At the hybrid DFT (HSE06) level, an O vacancy with added N near the interface of amorphous SiO2 on amorphous InGaZnO4 (1.2 Å into the amorphous InGaZnO4 from interface 2) (remark: one site in one model) shows a total spin moment in charge state +2 of 1 Bohr magnetons, a d_min of the N atom (bond to O, q = +2) of 1.333 Å, an atomic charge of N in the intrinsic atomic orbital basis, charge state +2 of -0.27 e and a largest Hirshfeld-projected spin on any one atom, an N atom, charge state +2 of 0.67 Bohr magnetons.
At the DFT (r2SCAN) level, O interstitial in amorphous In-Ga-Zn-O (In:Ga:Zn = 2:1:1) (at a site where it rests at charge 0 as a peroxide ion, with O bonded to Zn at 2.09 Å, Zn at 2.13 Å, In at 2.36 Å, and O bonded to Ga at 1.95 Å, Zn at 2.08 Å, In at 2.36 Å, Fermi level at the conduction band minimum, against ½O2) (remark: a learned potential made the glass; not checked against measurements, and a related check on crystals missed; one site in one model) shows an E_f (q = 0) of 0.81 eV.
According to DD-r²SCAN, a P-for-O substitution in α-aluminum oxide (net spin 0 μB at charge +5 and 1 μB at charge +4) (remark: it has rearranged away from the named sites; an unsure charge correction; such values missed their lab check) has an E_em for electron capture at q = +5 (vertical, if radiative) of 5.67 eV, an optical ionization energy (vertical) for electron detrapping from charge +4 of 8.46 eV, a photon energy of vertical emission on hole capture at charge +4, if radiative of 1.69 eV and an E_abs for hole photoemission to the valence band from q = +5 (vertical) of 4.48 eV.
According to DFT (r2SCAN), the C-N pair (C_{S}–N_{S}) in molybdenite (molybdenum disulphide) (P63/mmc) (2H polytype, at the measured lattice, charge -1, atom: Mo with 1 C at 2.02 Å, 1 N at 2.04 Å and 4 S at 2.38 to 2.39 Å, 2.0 Å from the defect) has a QTAIM atomic charge of Mo in the ground state of 1.43 e and a change in Mo Bader charge relative to the perfect crystal of 0.17 e.
According to DFT (LDA), wurtzite AlN with Ca on 18.8% of the cation sites and compensating vacancies on 6.25% of the N sites (stress-free, one quasi-random Al39Ca9N45 cell) (remark: the same calculation in r2SCAN+rVV10 missed its lab check) has an electronic dielectric constant in the basal plane of 5.16 and a high-frequency relative permittivity ε_∞ along c of 5.41.
At the DD-PBE0 on HSE06 geometries level, a Co substitutional in silicon (Si) (charge 0, spin 1/2, about C3v symmetry, nucleus: Si with 1 Co at 2.33 Å and 3 Si at 2.34 to 2.38 Å, 2.33 Å from the atom with the most spin, mean of 3 alike) (remark: not fully relaxed; may be spin-contaminated) shows a net spin within the atom's Voronoi cell of -0.042 electrons.
At the hybrid DFT (HSE06) level, a Co-for-Hf substitution in m-hafnia (net spin 5 μB at charge 0 and 4 μB at charge -1) (remark: the same atoms are lower as another defect; the host also self-traps holes; from an extrapolated curve; such barriers missed their lab check, and real ones can be far lower) shows a classical barrier for hole capture at charge state -1 (configuration-coordinate diagram) of 0.01 eV and a Marcus barrier for hole capture in charge state -1 of 0.02 eV.
At the HSE06-D3(BJ)//r²SCAN+rVV10 level, the reaction OH* + CF3COOH → O2CCF3* + H2O on methylated amorphous SiO2 as a model for SiOCH, with 2.8 Si–CH3 nm⁻² and 1.4 OH nm⁻² (1.45 nm² cell) (remark: not checked against measurements; one patch of a glass that a learned potential made; the slab may have a lower form) shows a final-state energy with products adsorbed, relative to reactants at infinite separation of -0.33 eV, a reaction energy including product desorption, relative to the separated reactants of -0.01 eV and a ΔE_des (gaseous product) of 0.32 eV.
At the PBE0-D3(BJ)//ωB97X-D3(BJ) level, dissociative electron attachment to gas-phase BCl2(NSi2H6) forming NSi2H6⁻ and BCl2 (remark: not checked against measurements) shows a thermochemical threshold E_th(0 K) of 2.80 eV.
At the hybrid DFT (HSE06) level, interstitial H near the Si(001)/Si3N4 interface (0.2 Å into the Si from interface 2, bonded to 1 N at charge +1, bonded to 1 Si at charge -1) (remark: one site in one model; includes a wider rearrangement of the stack; its depth differs with its charge; this method missed its lab check) shows an effective correlation energy U_eff at charge state 0 of -3.35 eV.
According to r²SCAN+rVV10, (Sc, Ta)-codoped t-ZrO2 (P42/nmc) with dopants on 6.25% and 6.25% of cation sites, respectively (stress-free, one quasi-random Zr28Sc2Ta2O64 cell) (remark: not checked against measurements) has a pseudocubic short-axis length of 5.071 Å, an intermediate pseudocubic lattice parameter of 5.073 Å and a longest edge of the pseudocubic cell of 5.199 Å.
At the LAK on r²SCAN geometries level, an O atom (bonded to 2 Ga and 1 Zn at 1.83 to 2.02 Å) in amorphous indium gallium zinc oxide with an atomic ratio of In:Ga:Zn = 2:2:1 (defect-free, quenched sample 1) (remark: such values missed their lab check; a learned potential made the glass) shows an oxygen-17 quadrupolar coupling C_Q of 4.26 MHz.